First-principles data

Calculations on rhombohedral SrK2Ge4 [R3m] with HSE yield a formation energy per atom of -0.28 eV per atom.
Calculations on monoclinic SnLi2Rb2O4 [C2/m] with r²SCAN yield a formation energy per atom of -1.83 eV per atom.
Calculations on orthorhombic CoNi2K2F9 [Cmmm] with r2SCAN+U yield a formation energy per atom of -2.51 eV per atom.
Calculations on hexagonal Re2B3 [P6_3/mmc] with r²SCAN yield a formation energy per atom of -0.41 eV per atom.
Calculations on W2N3 [R-3m] with r2SCAN+rVV10 yield a formation energy per atom of -0.18 eV per atom.
With HSE, we obtain for rhombohedral LuLiTeSe [R3m] a formation energy per atom of -1.63 eV per atom.
Calculations on rhombohedral Ni3Cu2O8 [R-3m] with r2SCAN+U yield a formation energy per atom of -0.72 eV per atom.
Calculations on monoclinic HfZnLu2O6 [P2_1] with r2SCANh yield a formation energy per atom of -3.40 eV per atom.
Calculations on Fe2MnAl [Fm-3m] with r²SCAN yield a formation energy per atom of -0.02 eV per atom.
With r²SCAN, we obtain for trigonal Pb2BaF6 [P-3m1] a formation energy per atom of -3.09 eV per atom.
Calculations on NaFeO2 [Fd-3m] with r²SCAN yield a formation energy per atom of -1.72 eV per atom. As measured, NaFeO2 (orthorhombic, Pna21) has a formation enthalpy of -698.3 kJ/mol (298 K).
Calculations on tetragonal WCrRa2O6 [I4/mmm] with r2SCAN+U+rVV10 yield a formation energy per atom of -2.67 eV per atom.